According to HSE06, LaAg2Al2 [I4/mmm] has a density of states within about 0.2 eV of the Fermi level of 0.464 states/eV per atom.
According to HISS, the (101) surface of Nb4MoGe3 [I4/mcm] (11.3 Å film) has a density of states within about 0.2 eV of the Fermi level of 0.338 states/eV per atom.
At the PBEsol level, the CaPd2PAs(1 0 0) surface [I4mm, No. 107] (d_slab = 6.3 Å) shows a density of states within about 0.2 eV of the Fermi level of 0.379 states/eV per atom.
According to r²SCAN-L, L21 ScPd2Ga has a density of states within about 0.2 eV of the Fermi level of 0.496 states/eV per atom and a mean Fermi velocity of 6.180 10⁵ m/s.
According to HSE06, LaYRuPd [F-43m] has a density of states within about 0.2 eV of the Fermi level of 0.457 states/eV per atom and a mean Fermi velocity of 4.758 10⁵ m/s.
At the LDA level, La4AuAg2Ga [R-3m, No. 166] shows a density of states within about 0.2 eV of the Fermi level of 0.981 states/eV per atom.
According to r2SCAN, the Ag3Sn4(0 0 1) surface [C2/m, No. 12] (d_slab = 5.5 Å) has a density of states within about 0.2 eV of the Fermi level of 0.506 states/eV per atom.
At the N12 level, the ScPd4Au5(0 0 1) surface [P-1, No. 2] (d_slab = 12.1 Å) shows a density of states within about 0.2 eV of the Fermi level of 0.347 states/eV per atom.